Computed values

## ZrTiPd in P4/mmm
r2SCAN-L results
theoretical Eg: 0.00 eV